A C atom (in a molecule with no bond to the surface; bonded to 3 H and C; one of 2 alike) of intact adsorbed 3-hexyne on (101) surface of α-cristobalite SiO$_{2}$ bearing 2.4 trimethylsiloxy and 2.4 OH groups per square nanometer (θ = 0.61 nm⁻²) was studied in r2SCAN ΔSCF on r2SCAN+rVV10 geometries (remark: not checked against measurements; one of several forms of this termination; at best metastable, as a reacted form is lower), where its core-level C 1s binding-energy shift (relative to C bonded to 3 H and C in gaseous hexyne) equals -1.08 eV, its initial-state part of the C 1s shift (relative to C bonded to 3 H and C in gaseous hexyne) equals -0.09 eV and its final-state (screening) part of the C 1s shift (relative to C bonded to 3 H and C in gaseous hexyne) equals -0.99 eV.
A C atom (bonded to 3 H and N; one of 6 alike) of intact adsorbed HfCp(NMe2)3 on clean m-HfO$_{2}$(001) (θ = 0.95 nm⁻²) was studied in r2SCAN ΔSCF on r2SCAN+rVV10 geometries (remark: not checked against measurements; the surface is metastable, as it has a lower form; partly dissociated, with a bond stretched by over 18%; a bond of the surface opens), where its core-level C 1s binding-energy shift (relative to C bonded to 3 H and N in gaseous HfCp(NMe2)3) equals -0.25 eV, its initial-state part of the C 1s shift (relative to C bonded to 3 H and N in gaseous HfCp(NMe2)3) equals 0.62 eV and its final-state (screening) part of the C 1s shift (relative to C bonded to 3 H and N in gaseous HfCp(NMe2)3) equals -0.87 eV.
Within r2SCAN ΔSCF on r2SCAN+rVV10 geometries, a C atom (bonded to H, 2 C and Hf) of intact adsorbed HfCp(NMe2)3 on bare β-Si3N4(0001) (coverage 0.67 per nm²) (remark: not checked against measurements; the surface is metastable, as it has a lower form; partly dissociated, with a bond stretched by over 18%; at best metastable, as a reacted form is lower; less sure, as electrons probably drifted into a level that the hole pulls down) is found to have a core-level C 1s binding-energy shift (relative to C bonded to H, 2 C and Hf in gaseous HfCp(NMe2)3) of -0.19 eV and a final-state (screening) part of the C 1s shift (relative to C bonded to H, 2 C and Hf in gaseous HfCp(NMe2)3) of -1.26 eV.
A C atom (bonded to 3 H and Si; C-Si 1.86 Å; one of 4 alike) of intact adsorbed SiMe3(NHSiMe3) on Ru(0001) slab with an ordered (2×2) overlayer of O adatoms in threefold hcp positions (¼ monolayer) (θ = 0.99 nm⁻²) was studied in PBEsol ΔSCF on r2SCAN+rVV10 geometries (remark: not checked against measurements; the hole is probably overscreened in this small cell), where its core-level C 1s binding-energy shift (relative to C bonded to 3 H and Si in gaseous SiMe3(NHSiMe3), after adding the adsorbate-free surface's work function) equals -0.25 eV.